{"formula": "Ba2ScO3Cl", "sg": "P4/nmm", "xc": "MACE-MPA-0 (machine-learned potential)", "lowest ω_opt(Γ) (< 0 if imaginary) [cm^-1]": 42.00}